Calculated properties

| compound | space group | method | DOS within ~0.4 eV of EF [states/eV per atom] |
|---|---|---|---|
| Ge₃Si₂C | P3m1 | rSCAN | 0.076 |
| CrNbHfN₃ | P3m1 | DFT (PBE) | 0.294 |